| Crystal | Space group | Method | E_f [eV per atom] |
|---|---|---|---|
| monoclinic LaNbO4 | P2_1/c | r2SCANh | -3.4 |
| triclinic SrNbO2 | P-1 | r2SCAN | -2.6 |